Computed values

Within transition-state theory on rev-vdW-DF2//r2SCAN+rVV10, the etch step (*Si)3Si(OH) + HBr(g) → (*Si)3SiBr + H2O(g) (HBr replacing OH) on (111) face of silicon with all top-layer atoms singly terminated by OH (1.15 nm² cell) (remark: r2SCAN+rVV10 missed its lab check on barriers; a higher saddle may lie on the way; the saddle covers only a later part of the step) is found to have a log10 of the rate of crossing the barrier in s⁻¹ (from the gas at 1 Torr, per free site, 25 °C) of 1.9, a log10 of the rate of crossing the barrier in s⁻¹ (from the gas at 1 Torr, per free site, 250 °C) of 1.7, a log10 of the rate of crossing the barrier in s⁻¹ (from the gas at 1 Torr, per free site, 600 °C) of 1.5, a log10 of the rate constant of crossing the barrier in s⁻¹ (from the start of the path, 25 °C) of 3.3, a log10 of the rate constant of crossing the barrier in s⁻¹ (from the start of the path, 250 °C) of 7.2 and a log10 of the rate constant of crossing the barrier in s⁻¹ (from the start of the path, 600 °C) of 9.3. Within transition-state theory on ωB97M-V//r2SCAN+rVV10, the reaction O-Co(C5H5)* + H2O → O-Co(OH)* + CpH (co-reactant's ligand exchange; following O-H* + CoCp2 → O-Co(C5H5)* + CpH; the grafted Co is bonded to one O and one OH of the surface) on α-cristobalite SiO2(101) terminated by 4.9 non-geminal single silanol groups per nm² (1.63 nm² cell) (remark: r2SCAN+rVV10 missed its lab check on barriers; a spin crossing wasn't calculated; the products lie above the transition state; the reference surface isn't in its lowest form; the reference surface relaxed to a lower form) is found to have a log10 of the rate of crossing the barrier in s⁻¹ (from the gas at 1 Torr, per free site, 100 °C) of -4.8, a log10 of the rate of crossing the barrier in s⁻¹ (from the gas at 1 Torr, per free site, 200 °C) of -3.5, a log10 of the rate of crossing the barrier in s⁻¹ (from the gas at 1 Torr, per free site, 300 °C) of -2.5 and a log10 of the rate of crossing the barrier in s⁻¹ (from the gas at 1 Torr, per free site, 400 °C) of -1.9.